Computed values

Crystal; Space group; System; Theory; Remark; ⁷⁵As hyperfine principal component A1 (ordered by increasing magnitude) [MHz]; Intermediate-magnitude principal value of the ⁷⁵As hyperfine tensor [MHz]; ⁷⁵As hyperfine principal component Azz (largest in magnitude) [MHz]
zinc blende gallium monoarsenide; F-43m; Te_As–As_Ga pair, charge 0, spin 1/2, about C3v symmetry, nucleus: As with 3 As at 2.51 Å, part of the defect and with the most spin; HSE06 hybrid DFT; "the isotropic part lacks core polarization; in a test radical the isotropic part was over 25% off the all-electron value"; 1020; 1020; 1396